{"formula": "Si dangling bond (backed by three O) with added Br near the interface of SiO2 on Si0.75Ge0.25(001) strained to Si", "case": "3.6 Å into the amorphous SiO2 from interface 2", "xc": "r2SCAN meta-GGA", "remark": "one site in one model; shallow levels aren't counted; a lower structure may be missing", "q (E_VBM ≤ E_F ≤ E_CBM, Si0.75Ge0.25) [e]": 0.00}